Simulation summary

According to HISS, VRb2F4 (I4/mmm) has a total magnetic moment per atom of 0.0 μB per atom.
According to TASK, PtPd2MnO6 (Cmmm) has a total magnetic moment per atom of 0.5 μB per atom.
At the TM level, L12 MnNi3 (Pm-3m) (-0.8% biaxial strain in the (001) plane) shows a total magnetic moment per atom of 1.3 μB per atom. In the lab, unstrained MnNi3 (Pm-3m) shows a saturation moment per atom of 1.015 μB (ordered, annealed 3 weeks at 470 C, extrapolated to infinite field and 0 K, specific magnetization).
According to MS-PBEl, SnGdN (P4/nmm) has a total magnetic moment per atom of 2.2 μB per atom.
At the N12 level, FeEu2H6 (Fm-3m) (biaxially strained by +1% in the (001) plane) shows a total magnetic moment per atom of 1.6 μB per atom.
At the PBEsol level, Ag2GdSi2 (I4/mmm) shows a total magnetic moment per atom of 0.0 μB per atom.
At the optB88-vdW level, FeIn (Cmmm) shows a total magnetic moment per atom of 1.0 μB per atom.
At the PBEsol level, PdNiCo4Y6 (I4/mmm) shows a total magnetic moment per atom of 0.2 μB per atom.
At the r2SCAN level, Cu2NiFe (P4mm) shows a total magnetic moment per atom of 0.9 μB per atom.
According to HSE12, MnCuAs (P4/nmm) (biaxially strained by -3% in the (001) plane) (remark: not the ground state; doubtful: it relaxed to a cell whose proportions differ from the given one's by over 8%) has a total magnetic moment per atom of 1.6 μB per atom.
According to optB86b-vdW, FeCaSrBaO5 (Imm2) (under 2 GPa pressure) (remark: doubtful) has a total magnetic moment per atom of 0.3 μB per atom.
At the N12 level, Ir2CoNi (C2/m) (+1.5% uniaxial strain along [100], other dimensions held) shows a total magnetic moment per atom of 0.5 μB per atom.
According to PBEsol, Mn7TiGe4 (C2/m) has a total magnetic moment per atom of 0.6 μB per atom.
At the PBEsol level, CuPd2Fe (Fmmm) shows a total magnetic moment per atom of 0.9 μB per atom.
According to LMBJ, FeNaSe3 (R-3) has a total magnetic moment per atom of 0.0 μB per atom.
At the mTASK level, MoCl3 (R-3c) shows a total magnetic moment per atom of 0.0 μB per atom.